Computed values

1. SmRh2Ge2 in #139: r2SCAN shear elastic modulus 73.4 GPa, elastic modulus (E) 188 GPa, Poisson's ratio ν 0.28, ρ_calc 9.38 g cm⁻³, incompressibility K 141 GPa, elastic anisotropy (universal index) 0.22
2. Mn2Ru3Al in #65: r2SCAN shear elastic modulus 118 GPa, elastic modulus (E) 299 GPa, Poisson's ratio ν 0.26, ρ_calc 9.15 g cm⁻³, incompressibility K 212 GPa, elastic anisotropy (universal index) 0.61
3. D022 VNi3: r2SCAN shear elastic modulus 110 GPa, elastic modulus (E) 287 GPa, Poisson's ratio ν 0.30, ρ_calc 8.68 g cm⁻³, incompressibility K 241 GPa, elastic anisotropy (universal index) 0.97
4. Ti4N3 in Cmmm: r2SCAN shear elastic modulus 127 GPa, elastic modulus (E) 325 GPa, Poisson's ratio ν 0.27, ρ_calc 5.17 g cm⁻³, incompressibility K 240 GPa, elastic anisotropy (universal index) 0.11
5. AgSn2GeAs4 in #121: r2SCAN+rVV10 shear elastic modulus 7.7 GPa, elastic modulus (E) 22.2 GPa, Poisson's ratio ν 0.43, ρ_calc 5.54 g cm⁻³, incompressibility K 55.0 GPa, elastic anisotropy (universal index) 1.1
6. Ta2VS6 in #12: r2SCAN+rVV10 shear elastic modulus 23.8 GPa, elastic modulus (E) 58.6 GPa, Poisson's ratio ν 0.23, ρ_calc 5.57 g cm⁻³, incompressibility K 31.1 GPa, elastic anisotropy (universal index) 7.6
7. meisserite (Na5UO2(HSO4)(SO4)3·H2O): r2SCAN shear elastic modulus 18.5 GPa, elastic modulus (E) 47.4 GPa, Poisson's ratio ν 0.28, ρ_calc 3.31 g cm⁻³, incompressibility K 33.3 GPa, elastic anisotropy (universal index) 1.1
8. NbPtAl in #194: r2SCAN shear elastic modulus 57.7 GPa, elastic modulus (E) 158 GPa, Poisson's ratio ν 0.37, ρ_calc 11 g cm⁻³, incompressibility K 196 GPa, elastic anisotropy (universal index) 0.83